wurtzite AlN (P63mc), Mg on Al's site next to Si on Al's site, charge +1, spin 1/2, about C1 symmetry, nucleus: Al with 4 N at 1.87 to 1.91 Å, 1.91 Å from the atom with the most spin
functional: HSE06 hybrid DFT
remark: the isotropic part lacks core polarization
a_iso(²⁷Al): -25.3 MHz
axial part b of the aluminum-27 hyperfine interaction (A∥ = A_iso + 2b): 0.95 MHz

corundum (alumina), defect pair of gallium at the aluminum position and nitrogen at the oxygen position, charge +2, spin 1/2, about C1 symmetry, nucleus: Al with 5 O at 1.84 to 1.98 Å and 1 N at 1.96 Å, 1.96 Å from the atom with the most spin
functional: r2SCAN on HSE06 geometries
remark: the isotropic part lacks core polarization
a_iso(²⁷Al): -20.7 MHz
axial part b of the aluminum-27 hyperfine interaction (A∥ = A_iso + 2b): 0.38 MHz